unsaturated bond on a Ga atom bonded to three N atoms, close to the interface of Al$_{2}$SiO$_{5}$ on GaN(0001), 0.9 Å into the GaN from interface 1, the Ga face, (0001), of GaN against Al2SiO5, total charge 0, reaction: among the atoms of Ga• + H2, a step that breaks H-H and forms Ga-H; HISS (remark: one path at one site in one model; not checked against measurements); energy of the initial state relative to the neutral dangling bond alone and H2 in the gas: 1.04 eV